DFT results

Calculations on a sheet of TaMoS4 (Pmmn) (1 layer) with r2SCAN+rVV10 yield a formation energy from the elements of -1.1 eV per atom.
With DFT-PBE, we obtain for rhombohedral ordered AuZn0.75Cd0.25 (R-3m) (remark: doubtful: it includes the strain energy of another functional's geometry) a formation energy from the elements of -0.1 eV per atom.
With rVV10, we obtain for rhombohedral ordered GaTe0.5Se0.5 (R3m) a formation energy from the elements of -0.4 eV per atom.
With DFT-PBE, we obtain for orthorhombic WGeSi (Fmm2) a formation energy from the elements of -0.1 eV per atom.
Calculations on hexagonal Hf2NbMo3N6 (P-62m) with r2SCAN+SOC (remark: doubtful: it includes the strain energy of another functional's geometry) yield a formation energy from the elements of -1.0 eV per atom.
With PET-OMat-S (machine-learned potential), we obtain for hexagonal MgCo2 (P63/mmc) a formation energy from the elements of 0.0 eV per atom.
With DFT-PBEsol, we obtain for Pb4Te3Se (Pmmm) a formation energy from the elements of -0.4 eV per atom.
With MACE-MPA-0+D3(BJ) (machine-learned potential), we obtain for Hf2ZrSe6 (C2/m) a formation energy from the elements of -1.4 eV per atom.
With PET-OMat-S (machine-learned potential), we obtain for cubic Bi5Si3 (Pm-3m) a formation energy from the elements of 0.5 eV per atom.
Calculations on a 2D form of rhombohedral SnBiSbTe4 (R3m) (1-layer slab) with rev-vdW-DF2 yield a formation energy from the elements of -0.1 eV per atom.
With DFT-PBE, we obtain for In6SbAs5 (P31m) (remark: doubtful: it includes the strain energy of another functional's geometry) a formation energy from the elements of -0.2 eV per atom.
With r2SCAN+D3(BJ), we obtain for monoclinic ordered TaAs0.5P0.5 (Pc) a formation energy from the elements of -0.9 eV per atom.